Computed values

Within DFT (r2SCAN), Ba2NiAsN (P4/mmm, tetragonal) is found to have a volume of 24 Å³/atom. Within DFT (r2SCAN), ScTi2Cu6 (R-3m, rhombohedral) is found to have a volume of 14 Å³/atom. Within r²SCAN+rVV10, NaAcPo2 (R-3m) is found to have a volume of 39 Å³/atom. Within DFT (r2SCAN), Sc2MnPtC (P4/mmm, tetragonal) is found to have a volume of 15 Å³/atom. In12Ga6Bi (P-1, triclinic) was studied in DFT (r2SCAN), where its volume equals 25 Å³/atom. YMg2CuAu4 (R-3m, rhombohedral) was studied in DFT (r2SCAN), where its volume equals 19 Å³/atom. Within DFT (r2SCAN), Ti3MoZn2 (P4/mmm, tetragonal) is found to have a volume of 16 Å³/atom. Y4Ga12Ge (Im-3m, cubic) was studied in DFT (r2SCAN), where its volume equals 19 Å³/atom. Within r²SCAN+U, Ba2NpAmO6 (C2/m, monoclinic) is found to have a volume of 17 Å³/atom. Within DFT (r2SCAN), CaLaPt2As2 (P-3m1, trigonal) is found to have a volume of 22 Å³/atom. Within r²SCAN+rVV10, Cs3Ag2PuCl9 (P-3m1) is found to have a volume of 30 Å³/atom. La8RuIrPt2 (P2/m, monoclinic) was studied in DFT (r2SCAN), where its volume equals 33 Å³/atom. Within r²SCAN+rVV10, UHf2Se6 (C2/m) is found to have a volume of 27 Å³/atom. Within r²SCAN+rVV10, Sr2Cu2ThSe5 (C2/m, monoclinic) is found to have a volume of 25 Å³/atom. Sc6Rh5Pd (Immm, orthorhombic) was studied in DFT (r2SCAN), where its volume equals 17 Å³/atom. C20H20AgF6N4Sb (I-4, tetragonal) was studied in r²SCAN+rVV10, where its volume equals 11 Å³/atom.